compound  method  remark  hopping rate per path for step descent at 25 °C [s⁻¹]  hopping rate per path for step descent at 100 °C [s⁻¹]  hopping rate per path for step descent at 250 °C [s⁻¹]  hopping rate per path for step descent at 400 °C [s⁻¹]
single Bi atom adsorbed at a close-packed step of Pt(100)  transition-state theory on PBEsol with r²SCAN+rVV10's prefactor  the same calculation in r2SCAN+rVV10 missed its lab check on barriers  1.1e-08  0.00013  5.4  2000